DFT results

## CsLiS in P-6m2
LDA results
remark: doubtful
orientationally averaged effective hole mass (harmonic average): 0.924 mₑ

## ordered Sn<sub>0.1</sub>Ge<sub>0.3</sub>Si<sub>0.6</sub> in I-4m2
LDA results
remark: doubtful: the gap is so narrow that the bands may be inverted
orientationally averaged effective hole mass (harmonic average): 0.171 mₑ

## Sr<sub>2</sub>Ag<sub>2</sub>MgO<sub>2</sub>Se<sub>2</sub> in I4/mmm
r²SCAN results
orientationally averaged effective hole mass (harmonic average): 0.513 mₑ

## In<sub>4</sub>Al<sub>2</sub>PAs<sub>5</sub> in P3m1
PBEsol results
orientationally averaged effective hole mass (harmonic average): 0.087 mₑ
G<sub>VRH</sub>: 30.19 GPa
Hill-averaged Young's modulus: 77.97 GPa
elastic constant C<sub>11</sub>: 105.7 GPa
elastic constant C<sub>12</sub>: 45.08 GPa

## AgCdAsO<sub>4</sub> in I-4
PBEsol results
orientationally averaged effective hole mass (harmonic average): 2.450 mₑ
G<sub>VRH</sub>: 8.72 GPa
Hill-averaged Young's modulus: 24.26 GPa
elastic constant C<sub>11</sub>: 56.05 GPa
elastic constant C<sub>12</sub>: 49.52 GPa

## InScGe2O7 in C2
r²SCAN+rVV10 results
orientationally averaged effective hole mass (harmonic average): 1.517 mₑ

## Ag<sub>2</sub>HfCl<sub>2</sub>Br<sub>4</sub> in C2/m
r²SCAN results
orientationally averaged effective hole mass (harmonic average): 2.128 mₑ

## Ga<sub>3</sub>Al<sub>2</sub>BP<sub>6</sub> in P3m1
BEEF-vdW results
orientationally averaged effective hole mass (harmonic average): 0.276 mₑ
G<sub>VRH</sub>: 52.72 GPa
Hill-averaged Young's modulus: 131.1 GPa
elastic constant C<sub>11</sub>: 155.5 GPa
elastic constant C<sub>12</sub>: 52.61 GPa

## Na<sub>2</sub>PdClBr<sub>3</sub> in Amm2
r²SCAN results
remark: doubtful
orientationally averaged effective hole mass (harmonic average): 2.179 mₑ

## Mg<sub>2</sub>Hg<sub>4</sub>Se<sub>5</sub>S in Cm
rSCAN results
orientationally averaged effective hole mass (harmonic average): 0.171 mₑ

## BiSbNb2O8 in P-1
LDA results
remark: doubtful
orientationally averaged effective hole mass (harmonic average): 1.905 mₑ

## ordered Mo<sub>0.75</sub>W<sub>0.25</sub>O<sub>3</sub> in P4
r²SCAN+rVV10 results
orientationally averaged effective hole mass (harmonic average): 1.115 mₑ

## SrThBr<sub>6</sub> in C2/m
r²SCAN+D3(BJ) results
remark: doubtful
orientationally averaged effective hole mass (harmonic average): 2.455 mₑ

## CsNa<sub>2</sub>BiBr<sub>6</sub> in R3
TASK results
orientationally averaged effective hole mass (harmonic average): 3.626 mₑ

## Ga5P4Sb in I-4
r²SCAN results
orientationally averaged effective hole mass (harmonic average): 0.202 mₑ

## GeSb4STe6 in P-3m1
r²SCAN results
orientationally averaged effective hole mass (harmonic average): 0.095 mₑ